V_O near the Al2O3/In0.5Ga0.5As(110) interface (0.3 Å into the amorphous Al2O3 from interface 1, the upper (110) face of In0.5Ga0.5As against Al2O3, at a site bonded to 2 Al + 1 Ga) was studied in HISS (remark: one site in one model; includes a wider rearrangement of the stack; the carrier is trapped on other atoms nearby; not converged with the cell's size; the same calculation in HSE06 missed its lab check), where its E_t − E_v (+1/0), In0.5Ga0.5As equals 0.10 eV.
Within r²SCAN, substitutional palladium on the aluminum site in YAl3N4 (space group Cm) (chemically ordered alloy, 2a site, 4 N neighbors, mean bond length 1.95 Å) (remark: the spin is unsure) is found to have a μ_Pd in the PAW sphere at defect charge state q = 0 of 0.41 Bohr magnetons and a μ_Pd in the PAW sphere at defect charge state q = -2 of 0.47 Bohr magnetons.
The reaction Zr* + 4 F* + iPrOH(g) → Zr vacancy + ZrF3(OiPr)(g) + HF(g) at a top Zr atom (originally bonded to 6 F; already out on the surface, 6.4 Å from its lattice site) on m-ZrO2(-111) fluorinated to 18.0 F per nm² (reconstructed surface, 1.33 nm² cell) was studied in r2SCAN+rVV10 (remark: this method missed its lab check on which materials etch; the surface has many rebuilt forms, and lower ones may exist; the surface is metastable, as it has a lower form), where its overall reaction energy per atom removed equals 2.88 eV.
the reaction Ni(dmap)* → Ni(CH3N(CH3)CH2C(CH3)O)* + H* on Al-terminated NiAl(100) (dmap: 1-dimethylamino-2-propoxide) was studied in RPBE//rev-vdW-DF2 (remark: the barrier may be too low, as DFT didn't follow the whole path), where its transition-state energy relative to the adsorbed reactant equals 1.38 eV.
The vacancy–nitrogen complex (V(Zn)–N(O)) in zincite (ZnO) (total spin moment of 1 μB in the +2 charge state and 2 μB in the +1 charge state) was studied in r²SCAN (remark: one charge is never the lowest (negative U); the same atoms are lower as another defect; it has rearranged away from the named sites; the carrier changes its orbital on the way; one vibration describes it poorly; from an extrapolated curve; such barriers missed their lab check, and real ones can be far lower), where its classical barrier to electron trapping by the defect in charge state +2, from configuration-coordinate curves equals 1.36 eV, its electron capture barrier from Marcus theory (initial charge state +2) equals 0.18 eV, its height of the crossing point above the initial-state minimum in the configuration coordinate diagram, hole capture at q = +1 equals 0.75 eV and its Marcus hole-capture barrier, q = +1 equals 0.34 eV.
the reaction Al(C2H5)3* → Al(C2H5)2* + C2H5* on Al-terminated γ-TiAl(110) precovered with 3.7 N(CH3)2 per nm² (in-plane cell area 1.37 nm²) was studied in rev-vdW-DF2 (remark: this method missed its lab check on clean surfaces' barriers; the barrier may be far too high, as the path may not begin at the reactant's lowest pose; the layer rearranges into a higher form than its reference, and a lower one may exist; getting through the layer probably has a higher barrier; it binds differently on the clean surface), where its transition-state energy relative to that on the clean surface, both referenced to the gas phase equals 1.27 eV.
Within PBE0-D3(BJ)/SMD//B3LYP-D4, the aqueous cleavage of the Zr-N bond of Zr(OH)3-NHZr(OH)3 (a cluster model of the oxidised surface of a nitride of Zr) by HF (3 further explicit waters, etchant at 1 mol/L, a path on which the metal first binds the new group) (remark: this method missed its lab check; the change with temperature is unreliable; the metal has fewer neighbors than in many solids, so may react far more easily than its film; the metal may hold too few waters; ωB97M-V's barriers on metals are below measured ones; forms with a further bridge, which can be much lower, were left out) is found to have a per-bond log10 TST rate (rate in s⁻¹) for 1 M etchant at T = 80 °C of 5.5.
Sn on Ga's site next to interstitial N in wurtzite GaN (space group P63mc) (charge 0, C1 but nearly Cs symmetry, local vibrational mode: the 3rd highest of 4, in a phonon gap) was studied in r²SCAN (remark: its lab check passed, but had no case like this), where its harmonic wavenumber equals 510 cm⁻¹, its localised-mode wavenumber in the harmonic approximation for ¹⁵N rather than ¹⁴N on the defect's N site equals 504 cm⁻¹ and its harmonic frequency with ¹⁵N substituted for ¹⁴N at an N site 1.57 Å from the defect N atom equals 504 cm⁻¹.